{"formula": "Cu4Ge2Se3S3", "sg": "Pmm2", "case": "2 + 2 superlattice", "xc": "r2SCAN", "formation energy [eV per atom]": -0.35}
{"formula": "InNbO₄ (indium orthoniobate)", "sg": "No. 63", "xc": "HSE06", "computed band gap [eV]": 4.91}